tetragonal (P4mm) PbTiO3(001) sandwiched between short-circuited Pt(001) electrodes, 17 cation planes thick, ending in TiO2, at -2% biaxial strain, fcc Pt strained to fit the film, abrupt single-domain model / PBEsol on r2SCAN+rVV10 geometries (remark: the same calculation in r2SCAN+rVV10 missed its lab check; includes any change in the interface's bonding) / change in electron Schottky barrier height on polarization reversal (P away from minus toward the electrode) -0.24 eV
bixbyite In2O3, Ca on the In site, charge 0, spin 1/2, on the In site with 6 O at a mean 2.18 Å, about C1 symmetry, nucleus: O with 4 In at 2.13 to 2.29 Å, 2.73 Å from the atom with the most spin / PBEsol on HSE06 geometries (remark: a lower, rearranged state exists) / isotropic part of the ¹⁷O hyperfine tensor -6.14 MHz / b(¹⁷O) in A∥ = a + 2b -20.9 MHz / nuclear quadrupole coupling constant of ¹⁷O -1.62 MHz / net spin within the atom's Voronoi cell 0.131 electrons
AuAl2 [Fm-3m], V_AuV_Al / RPBE (remark: not checked against measurements) / Eb (positive = bound) for Al vacancy and Au vacancy 0.12 eV
InGaZnO4 [P2/m], Ir on the Ga site, with its cations ordered, in its lowest form at each charge / DD-r2SCAN (remark: the supercell may bias an open shell's anisotropy; not checked against measurements) / slope of the defect formation energy versus biaxial strain in the (001) plane (tensile positive) for charge state 0 -90 meV/% / strain derivative of the defect formation energy under uniaxial tension along [100], charge state 0 8 meV/%
NiBi3 [Pnma], r2SCAN structure, axes b < a < c / HSE06 + Boltzmann transport with a constant mean free path (remark: the same calculation in r2SCAN missed its lab check; without dispersion, so weakly bound layers or chains may lie too far apart; so anisotropic that a polycrystal's value can lie far from the mean) / apparent carrier density 1/(e·abs(⟨RH⟩)) at 295 K 1.65 ×10²² cm⁻³ / Hall mobility μH at 295 K per nanometer of mean free path 1.65 cm2/V·s
amorphous Si40C44H60 (SiC:H, [H] = 42 at.%), one Ne atom / transition-state theory on r2SCAN on r2SCAN+rVV10 geometries (remark: not checked against measurements; the glass is a bond-switching model; uncertain by an order of magnitude or more; a real film may be far more permeable) / log10 of the permeation coefficient in mol/(m·s·Pa) (low-pressure limit, 25 °C, median of 5 cells) -30.4 / log10 of the permeation coefficient in mol/(m·s·Pa) (low-pressure limit, 200 °C, median of 5 cells) -24.3 / log10 of the permeation coefficient in mol/(m·s·Pa) (low-pressure limit, 400 °C, median of 5 cells) -21.2
Y2Cu2In [P4/mbm], r2SCAN structure / LAK / average carrier speed at the Fermi level 4.29 ×10⁵ m/s
an isolated pair of neutral Ni and Xe atoms, lowest electronic state found, spin-unrestricted / scalar-relativistic r2SCAN / ⟨S**2⟩ at r = 0.3 Å 2.01 / ⟨S**2⟩ at r = 0.35 Å 2.00 / ⟨S**2⟩ at r = 0.4 Å 1.00 / ⟨S**2⟩ at r = 0.45 Å 2.01 / ⟨S**2⟩ at r = 0.5 Å 2.01 / ⟨S**2⟩ at r = 0.6 Å 2.01
P21/c monoclinic phase of Hf0.5Zr0.5O2 with Sc dopants on 6.25% of cation sites and W co-dopants on 3.12%, stress-free, one quasi-random Zr15Hf14Sc2WO64 cell / r2SCAN+rVV10 / ECN(Sc) 6.4 / average first-shell bond length of Sc 2.145 Å / ECN(Hf) 6.7 / average first-shell bond length of Hf 2.126 Å / ECN(Zr) 6.7 / average first-shell bond length of Zr 2.138 Å
methylated amorphous SiO2 (a model of SiOCH), with 2.8 Si-CH3 and 1.4 OH per nm², reaction O-H* + MoOF4 → O-MoF4(OH)*, 1.45 nm² cell / optB88-vdW//r2SCAN+rVV10 (remark: not checked against measurements; one patch of a glass that a learned potential made; the slab may have a lower form) / ΔEr for forming the adsorbed products from the non-interacting reactants -0.39 eV
Ru(0001) (clean surface), reaction EtSH → C2H5S* + H* (by C-H scission; EtSH = ethanethiol), 1.01 nm² cell / r2SCAN+rVV10 / net Bader charge of the reacting C atom at the TS -0.21 e / net Bader charge of the reacting H atom at the TS -0.01 e
BO⁺ + Br + 2e⁻ channel in electron ionization of gaseous BOBr / CCSD(T)//ωB97X-D3(BJ) (remark: not checked against measurements) / Eth (thermochemical, 0 K) 17.33 eV
amorphous oxide with a metal composition of In:Ga:Zn = 1:3:2, Ga atom (bonded to 4 O; 3.27 Å from the defect) at interstitial H (charge -1; as H on metal; nearest metals Ga at 1.5 Å, Zn at 2.6 Å, Ga at 3.0 Å, Ga at 3.0 Å and Ga at 3.1 Å) / r²SCAN (remark: such values missed their lab check; a learned potential made the glass; usually not the lowest form at this charge) / C_Q(⁷¹Ga) -14.7 MHz / EFG asymmetry parameter η 0.79
c-BN, interstitial Zn (Zn_i) diffusion, path: the lowest for long-range travel, charge +2 / r²SCAN (remark: not checked against measurements) / migration energy ΔEm 1.47 eV
O elimination from cyclo[C(CH2CH3)(O)CHCHCHCH]* to give (EtCp)* + O* on Ir(111) / optB88-vdW//rev-vdW-DF2 (remark: not checked against measurements) / reaction energy at infinite separation of the adsorbed species -0.39 eV
atomic H adsorbed on Si-terminated MnP-type RhSi(011) (axes b < a < c) / r2SCAN+rVV10//rev-vdW-DF2 (remark: the same calculation in rev-vdW-DF2 missed its lab check) / formation energy relative to H2(g) -0.37 eV